First-principles data

Compound & Symmetry & Functional & Cell volume per atom [Å³/atom] \\
\hline
V6TaZr & Amm2, no. 38 & MACE-MPA-0 (machine-learned potential) & 15.2 \\